compound; symmetry; system; method; remark; result
layered perovskite Sr2RuO4; I4/mmm; Y substituting for Ru, 1 in 5; r2SCAN meta-GGA; -; density of states within about 0.4 eV of the Fermi energy 0.419 states/eV per atom
Mg3Ag4Al; R-3m; Cd substituting for Al (Cd_Al), 1 in 4; GGA-PBEsol; -; density of states within about 0.4 eV of the Fermi energy 0.270 states/eV per atom
TaWCr2; Fm-3m; neutral Ta vacancy defect (Vac_Ta), 32-atom cell; DFT-LDA; -; density of states within about 0.4 eV of the Fermi energy 0.847 states/eV per atom
Ru5Pt4; I4/mmm; -; r2SCAN meta-GGA; -; density of states within about 0.4 eV of the Fermi energy 0.911 states/eV per atom
PtNiAl3; P3m1; Fe substituting for Pt, 1 in 6; r2SCAN meta-GGA; -; density of states within about 0.4 eV of the Fermi energy 0.296 states/eV per atom
SrZnGa3; Fmm2; -; DFT-LDA; -; density of states within about 0.4 eV of the Fermi energy 0.328 states/eV per atom
KNa2NiO2; I4/mmm; Sn substituting for Ni (Sn_Ni), 1 in 5; HSE06 hybrid DFT; doubtful: it relaxed to a cell whose proportions differ from the given one's by over 8%; "density of states within about 0.4 eV of the Fermi energy 0.002 states/eV per atom; net spin magnetic moment per cell 5 μ_B; largest atomic spin magnetic moment 0.966 μ_B"
β-W-type Nb3In; -; Hf substituting for Nb (Hf_Nb), 1 in 24; HSE06 hybrid DFT; doubtful: the cell isn't fully relaxed; density of states within about 0.4 eV of the Fermi energy 0.846 states/eV per atom
Sr2AgGeSi2; Fmmm; -; r2SCAN meta-GGA; -; density of states within about 0.4 eV of the Fermi energy 0.189 states/eV per atom
Ga4Al4N7As; Cm; -; PBEsol+D3; -; density of states within about 0.4 eV of the Fermi energy 0.038 states/eV per atom
YPdZnGe2; I-4m2; Sb substituting for Ge (Sb_Ge), 1 in 10; optB88-vdW; -; density of states within about 0.4 eV of the Fermi energy 0.249 states/eV per atom
TaIr3Al2; P4/mmm; neutral Ta vacancy defect (Vac_Ta), 24-atom cell; MS-B86bl; -; density of states within about 0.4 eV of the Fermi energy 0.394 states/eV per atom
BaMgAg; Pnma; -; HSE06 hybrid DFT; -; density of states within about 0.4 eV of the Fermi energy 0.592 states/eV per atom
MoRuCoAl9; R3; Fe substituting for Co (Fe_Co), 1 in 4; GGA-PBEsol; -; "density of states within about 0.4 eV of the Fermi energy 0.384 states/eV per atom; spin polarization near E_F -30.42 %; net spin magnetic moment per cell 5.513 μ_B; largest atomic spin magnetic moment 1.940 μ_B"
Co3NiO8; R-3m; -; r²SCAN-L; -; "density of states within about 0.4 eV of the Fermi energy 0.646 states/eV per atom; spin polarization near E_F -62.80 %; largest atomic spin magnetic moment 0.686 μ_B"
Ca2RuIr3Si4; P-4m2; -; TASK; -; density of states within about 0.4 eV of the Fermi energy 0.400 states/eV per atom
Y3Sc5N8; Cm; S substituting for N (site 4 of 8), 1 in 16; GGA-PBEsol; -; density of states within about 0.4 eV of the Fermi energy 0.080 states/eV per atom
Hf3Zr3ZnBi2; P31m; Sn substituting for Bi (Sn_Bi), 1 in 12; BEEF-vdW; -; density of states within about 0.4 eV of the Fermi energy 0.649 states/eV per atom
Zr3PtPd2Al3; P31m; Au substituting for Pd (Au_Pd), 1 in 6; optB88-vdW; -; density of states within about 0.4 eV of the Fermi energy 0.675 states/eV per atom
Ba2Zn3Ga4Sn; P-4m2; -; GGA-PBEsol; -; density of states within about 0.4 eV of the Fermi energy 0.360 states/eV per atom
SrAsP2; Cm; -; r2SCAN meta-GGA; -; "density of states within about 0.4 eV of the Fermi energy 0.043 states/eV per atom; alloy formation enthalpy from the C2/m parent compounds SrP3 and SrAs3 17.04 meV per atom"
cubic perovskite BaFeO3; -; Ta substituting for Ba (Ta_Ba), 1 in 8; AM05; -; "density of states within about 0.4 eV of the Fermi energy 0.318 states/eV per atom; spin polarization near E_F -35.76 %; largest atomic spin magnetic moment 2.975 μ_B"
HfTaS2Te2; P3m1; As substituting for S (As_S) (next to 3 Ta), 1 in 8; r²SCAN+D3(BJ); -; density of states within about 0.4 eV of the Fermi energy 0.419 states/eV per atom
Pd2SnSe3; P-3; neutral Se vacancy defect (Vac_Se), 36-atom cell; DFT-LDA; -; density of states within about 0.4 eV of the Fermi energy 0.462 states/eV per atom
WAl12; Im-3; Ti substituting for Al (Ti_Al), 4.17% Ti; WC; -; density of states within about 0.4 eV of the Fermi energy 0.398 states/eV per atom
Ir3RhSi4; Pm; neutral Si vacancy defect (Vac_Si) (site 3 of 4), 32-atom cell; HSE06 hybrid DFT; -; density of states within about 0.4 eV of the Fermi energy 0.289 states/eV per atom
PdCuIn4; I422; neutral Cu vacancy, 24-atom cell; WC; -; density of states within about 0.4 eV of the Fermi energy 0.412 states/eV per atom
CrIrCo2; Cmcm; Cu substituting for Co (Cu_Co), 1 in 16; GGA-PBEsol; doubtful; "density of states within about 0.4 eV of the Fermi energy 1.080 states/eV per atom; net spin magnetic moment per cell 3.451 μ_B; largest atomic spin magnetic moment 0.556 μ_B"
Mo4N3; Imm2; O substituting for N (O_N) (site 2 of 2), 11.1% O; MS-B86bl; -; density of states within about 0.4 eV of the Fermi energy 0.416 states/eV per atom
Sc2ZrNiCu2Al2Ga; Amm2; -; vdW-DF3-opt1; -; "density of states within about 0.4 eV of the Fermi energy 0.572 states/eV per atom; alloy formation enthalpy from the Amm2 parent compounds Sc2ZrNiCu2Al3 and Sc2ZrNiCu2Ga3 -0.594 meV per atom"
Sc3Ti5N8; R-3m; neutral Ti-on-Sc antisite, 32-atom cell; DFT-LDA; -; density of states within about 0.4 eV of the Fermi energy 0.376 states/eV per atom
PdNi2Sn; P4/mmm; -; HSE06 hybrid DFT; -; "density of states within about 0.4 eV of the Fermi energy 0.453 states/eV per atom; G_VRH 73.33 GPa; Young's modulus E in the Hill approximation 192.8 GPa; stiffness matrix element C11 252.7 GPa; stiffness matrix element C12 138.6 GPa; stiffness matrix element C13 136.1 GPa"